Calculated properties

Al₃RhMg₂ in P6₃/mmc
functional: r2SCAN
lattice constant a: 5.246 Å
lattice constant c: 8.398 Å

AlGa₆As₆Sb in R3m
functional: r2SCAN+D3(BJ)
calculated widest gap near the Fermi level: 0.210 eV
calculated gap between filled and empty levels: 0.210 eV

GaInSe₃ in Cc, (010) face, d_slab = 11.9 Å
functional: HISS
calculated band gap: 2.47 eV

Ga₈N₅P₃ in P3m1, C substitutional on N (site 1 of 5), 1/15 substitution
functional: PBEsol
substitution energy: 1.68 eV

RbScHgBr6 in P312, (11-20) surface, 14.1 Å film
functional: HSE06
surface energy: 0.06 J/m2

ordered AlP₀.₅Sb₀.₅ in I4̄2d
functional: HSE06
energy of formation: -0.47 eV/atom

TiNb4C4 in I4/m, (001) surface, 4.4 Å film
functional: LDA
remark: doubtful
work function: 3.76 eV

GaMoNbTi in P4mm, neutral antisite Ti on the Nb sublattice, 32-site supercell
functional: PBEsol
density of states within about 0.4 eV of the Fermi level: 0.542 states/eV per atom

ScCa₂O₃ in Immm, (001) face, d_slab = 4.9 Å
functional: HSE03
remark: doubtful: it includes the strain energy of another functional's geometry
surface energy: 0.75 J/m2

Ni₆Ti₅Mg in C2/m, Nb substitutional on Ti (site 2 of 3), 1/10 substitution
functional: optB86b-vdW
density of states within about 0.4 eV of the Fermi level: 0.956 states/eV per atom

Mn₅Nb₄Zr in P4/mmm, (101) face, d_slab = 9.0 Å
functional: r2SCAN
work function: 3.86 eV

La₂Sr₂O₅ in Cmce, Ba substitutional on La, 1/8 substitution
functional: r2SCAN+D3(BJ)-ATM
net spin moment of the cell: 0.903 μB
largest spin moment on one atom: 0.136 μB

YScInAl in F-43m
functional: HSE06
remark: doubtful: it includes the strain energy of another functional's geometry
energy of formation: -0.48 eV/atom

ZrCa₆Se₈ in Fm3̄m, neutral Se vacancy defect (6-fold site), 30 atoms per supercell, pure elements as reference
functional: SevenNet-0 (machine-learned potential)
defect formation energy: 3.19 eV

Ru₂La₂CGe₂ in C2/m
functional: rev-vdW-DF2
density of states within about 0.4 eV of the Fermi level: 0.502 states/eV per atom

HgCdAgBSe₄ in I4̄
functional: PET-MAD-S 1.6 (machine-learned potential)
volume: 24.0 Å³/atom

ordered Cs₀.₅Li₀.₅I in Immm, neutral Cs vacancy defect, 32 atoms per supercell, pure elements as reference
functional: MS-B86bl
remark: doubtful: it includes the strain energy of another functional's geometry
defect formation energy: 4.12 eV

CaLa₂CSn in Cmmm
functional: r2SCAN
density of states within about 0.4 eV of the Fermi level: 0.267 states/eV per atom

Ga₂MnBaGe in P2/m, Cd substitutional on Ga, 1/12 substitution
functional: r2SCAN
lattice constant a: 4.635 Å
lattice constant b: 4.741 Å
lattice constant c: 4.805 Å
mean distance from the doped site to its 2 nearest neighbours: 2.570 Å
change in volume per atom: 1.480 %

hexagonal SnTi₃, Pt substitutional on Sn, 1/6 substitution
functional: HSEsol+SOC
density of states within about 0.4 eV of the Fermi level: 0.709 states/eV per atom

Ca4Bi4O8IBr2Cl in P1
functional: r2SCAN
mean electron mass: 0.67 m_e

CuPt₄NiCo₄ in Cm
functional: EAM (force field)
transverse speed of sound in a polycrystal: 1.834 km/s
elastic Debye temperature: 266.4 K

LaCaPTe in R3m, neutral La vacancy defect, 28-site supercell
functional: BEEF-vdW
remark: doubtful: the moment doesn't fit the electron count, so bands are partly filled on this k-mesh
net spin moment of the cell: 2.251 μB
largest spin moment on one atom: 0.218 μB

Li2TiN2 in P-3m1, neutral H interstitial, 45-atom cell
functional: HSE06
calculated widest gap near the Fermi level: 0.480 eV
calculated gap between filled and empty levels: 0.480 eV
net spin moment of the cell: 1 μB
largest spin moment on one atom: 0.428 μB